At the detailed balance with unit sticking on rev-vdW-DF2 level, (CH3)3CNH2 adsorbed on Mo(110) (remark: this method missed its lab check on binding energies) shows a log10(kd/s⁻¹) for desorption at 200 °C of 3.3, a log10(kd/s⁻¹) for desorption at 300 °C of 5.6 and a log10(kd/s⁻¹) for desorption at 400 °C of 7.2. At the detailed balance with unit sticking on r²SCAN+rVV10//rev-vdW-DF2 level, CH₃CH₂I adsorbed on the Rh(111) surface (remark: the same calculation in rev-vdW-DF2 missed its lab check on binding energies; the slab's lower magnetic state isn't used) shows a log10(kd/s⁻¹) for desorption at 200 °C of 0.1, a log10(kd/s⁻¹) for desorption at 300 °C of 2.8 and a log10(kd/s⁻¹) for desorption at 400 °C of 4.7. According to detailed balance with unit sticking on r²SCAN+rVV10//rev-vdW-DF2, N₂ adsorbed on the Ru(10-11) surface (remark: the same calculation in rev-vdW-DF2 missed its lab check on binding energies) has a log10(kd/s⁻¹) for desorption at 200 °C of 5.6, a log10(kd/s⁻¹) for desorption at 300 °C of 7.5 and a log10(kd/s⁻¹) for desorption at 400 °C of 8.8. At the detailed balance with unit sticking on optB88-vdW//rev-vdW-DF2 level, the SiH₂I₂–MoSi₂(110) adsorption system (tetragonal substrate, molybdenum/silicon surface termination) (remark: the same calculation in rev-vdW-DF2 missed its lab check on binding energies) shows a log10(kd/s⁻¹) for desorption at 200 °C of -11.5, a log10(kd/s⁻¹) for desorption at 300 °C of -6.6 and a log10(kd/s⁻¹) for desorption at 400 °C of -3.2. At the detailed balance with unit sticking on rev-vdW-DF2 level, SiH₃F on the Si/Ti-terminated C54 TiSi₂(131) surface (a < b < c setting) (remark: this method missed its lab check on binding energies) shows a log10(kd/s⁻¹) for desorption at 200 °C of 3.1, a log10(kd/s⁻¹) for desorption at 300 °C of 5.4 and a log10(kd/s⁻¹) for desorption at 400 °C of 7.0. At the detailed balance with unit sticking on RPBE//rev-vdW-DF2 level, HCHO on the Ni/Si-terminated NiSi(010) surface (b < a < c setting) (remark: the same calculation in rev-vdW-DF2 missed its lab check on binding energies) shows a log10(kd/s⁻¹) for desorption at 200 °C of 0.1, a log10(kd/s⁻¹) for desorption at 300 °C of 3.1 and a log10(kd/s⁻¹) for desorption at 400 °C of 5.1.